Simulation summary

r2SCAN gives Li4TeO5 (space group #2) an average QTAIM charge of Li of 0.90 e, an average QTAIM charge of Te of 3.38 e and an average QTAIM charge of O of -1.40 e.

r2SCAN+rVV10 gives C13H10O3 (space group #2) an electron effective mass of 10.00 m₀.

r2SCAN predicts that Ti6C4As (space group Cmcm) has an atomic volume of 11.9 Å3/atom.

r2SCAN+U predicts that In2CrWO8 (space group #65) has a W 5d PDOS per atom integrated over occupied states of 2.9, an occupied W 5d band center relative to the valence band maximum of -4.85 eV, an O 2p PDOS per atom integrated over occupied states of 4.9 and an occupied O 2p band center relative to the valence band maximum of -2.95 eV.

r2SCAN predicts that Ca5In (space group #12) has a ΔHf of -0.19 eV atom⁻¹.

r2SCAN+U predicts that KCeMo2O8 (space group #164) has a density-of-states mass of conduction electrons of 3.8 m₀, an effective DOS Nc (T = 300 K) of 1.8e+20 cm^-3, a separation between the lowest conduction band and the next one of the same spin of 0.00 eV, an energy separation to the opposite-spin conduction band minimum of 0.04 eV, an effective hole mass for density of states calculations of 28 m₀ and a valence-band effective DOS at 300 K of 3.6e+21 cm^-3.

r2SCAN gives Hf4SnC2Sb (space group #187) a density of states at the Fermi level with spin-orbit coupling of 0.45 per eV per atom.

r2SCAN predicts that rhombohedral GdOF has an electron effective mass of 8.10 m₀.